Computed values

Within r2SCAN, Ir3SrSi2 in P6/mmm, No. 191 is found to have an elastic modulus c11 of 314 GPa, an elastic modulus c12 of 80.7 GPa, an elastic modulus c13 of 149 GPa, an elastic modulus c33 of 351 GPa and an elastic modulus c44 of 107 GPa.

Within r²SCAN shifted to the HSE06 gap, LiRbN2H4S2O6 in P-1, No. 2 is found to have a refractive index n at 47° from [100] (λ = 589 nm) of 1.54, a refractive index at 589 nm at 15° to the c axis of 1.56 and a refractive index n at 44° from [100] (λ = 589 nm) of 1.56.

Al2RuLa8 in C2/m, No. 12 was studied in r2SCAN, where its unscreened Drude plasma energy equals 2.35 eV, its smallest eigenvalue of the unscreened plasma frequency tensor equals 2.01 eV, its lowest plasmon frequency equals 11.18 eV, its plasmonic FOM (−Re ε/Im ε) at 633 nm equals 0.15, its solar energy absorption of an opaque layer equals 37 % and its visible transmittance T_vis at a film thickness of 10 nm equals 17 %.

Cs3AtO4 in Imm2, No. 44 was studied in r²SCAN+rVV10 shifted to the HSE06 gap, where its static index of refraction (electronic only) equals 1.86, its high-frequency dielectric constant equals 3.45, its index of refraction at 589 nm equals 1.91, its double refraction at long wavelengths equals 0.147, its Δn at 589 nm equals 0.174 and its Abbe number V_d equals 20.